formula  symmetry  system  functional  remark  result  experiment
Cu4Si  I4/m, tetragonal  +2.25% [001] uniaxial strain  DFT-PBEsol  without LO-TO splitting  highest-frequency Γ mode without LO–TO splitting 283 cm-1  -
Ga5IrTa  P4/mmm, tetragonal  -  PET-OMat-S (machine-learned potential)  -  formation energy -0.2 eV per atom  -
Pb3CdS4  Pm-3m, cubic  -  DFT-HSE06  -  density of states N(E) averaged over approximately EF ± 0.4 eV 0.060 states/eV per atom; G_VRH 31.76 GPa; VRH Young's modulus 80.87 GPa; highest zone-center phonon frequency of the computed cell 130.1 cm-1; polycrystalline Poisson's ratio ν (Hill average) 0.273; polycrystalline longitudinal sound velocity 3.780 km s⁻¹  -
Cu2AuPtPd  Cm, monoclinic  -  PET-OMat-S (machine-learned potential)  -  formation energy -0.1 eV per atom  -
Hg2Li2PSb  R3m, rhombohedral  uniaxially strained by -1.5% along [1-100], zero transverse strain  rSCAN  -  density of states N(E) averaged over approximately EF ± 0.2 eV 0.064 states/eV per atom  -
Ge4SnSe3Te2  R3m  -  DFT-r2SCAN  -  average electron effective mass 0.25 m_0  -
InGaAl3Sb5  R3m  -  HLE17  -  calculated lowest direct band-gap energy E_dir 0.246 eV  -
K3NbO4  Imm2  -  DFT-r2SCAN  -  average electron effective mass 0.64 m_0  -
SnLi4SiS6  Cm, monoclinic  -  DFT-PBEsol  -  lowest optical phonon frequency at Γ (imaginary shown as negative) 73.11 cm-1; average high-frequency dielectric constant 4.743; n_avg (long-wavelength limit, mean over directions) 2.178  -
Cu2NiLa  R3m, rhombohedral  -  DFT-PBEsol  -  lowest optical phonon frequency at Γ (imaginary shown as negative) 68.35 cm-1; 300 K lattice-scattering resistivity in the basal plane 19.37 micro-ohm cm; ρc (phonon-limited, 300 K) 53.54 micro-ohm cm; electron-phonon mass enhancement parameter λ 0.275; average distance an electron travels between collisions at 300 K 7.203 nm  -
BCT-ZnO  -  -  mTASK  -  calculated energy band gap 2.2 eV  ZnO (phase not stated): band gap = 3.4 eV (bulk, experimental value)
Cd2ZnSe3  P3m1, trigonal  uniaxially strained by -3% along [0001], zero transverse strain  DFT-PBEsol  without LO-TO splitting  highest-frequency Γ mode without LO–TO splitting 238 cm-1  -
ordered Mg0.25Cd0.75O  P-43m, cubic  +0.75% [110] uniaxial strain  DFT-HSE06  -  mass per unit volume 5.854 g/cm^3; average nearest-neighbour interatomic distance 2.066 angstrom; shortest center-to-vertex distance in the O coordination polyhedron 1.988 angstrom; longest O bond length in the first coordination shell 2.197 angstrom; mean transverse normal strain -0.293 %  -
B4Se4ClF3  Amm2  -  HSE06+D3  -  mass per unit volume 2.693 g/cm^3; average nearest-neighbour interatomic distance 1.593 angstrom; cell length a 7.131 angstrom; b lattice parameter 6.344 angstrom; lattice constant c 12.31 angstrom; average nearest-neighbor distance for fluorine atoms 1.314 angstrom  -
ZrTe2S  P21/m, monoclinic  -  HSE06+D3(BJ)  without LO-TO splitting  highest-frequency Γ mode without LO–TO splitting 316 cm-1  -
CsRbIn2I6  Cm  on the lattice of CsRbIn2Br6  DFT-PBEsol  without LO-TO splitting  highest-frequency Γ mode without LO–TO splitting 208 cm-1  -